Calculated properties

[r2SCAN with HSE06 band edges] AgGeSiP3 (space group Cm), carbon replacing phosphorus, 2a site at x = 0.82, y = 0, z = 0.58, growth conditions giving the lowest defect formation energy: formation energy for EF in the middle of the band gap = 1.63 eV